First-principles data

monoclinic HfO2, molybdenum interstitial, charge +2, spin 1, about Ci symmetry, nucleus: Mo with 6 O at 2.05 to 2.37 Å and 2 Hf at 2.56 Å, part of the defect and with the most spin by PBEsol on HSE06 geometries (remark: not checked against measurements; the ground state is unsure) => ⁹⁵Mo nuclear quadrupole coupling constant -12.0 MHz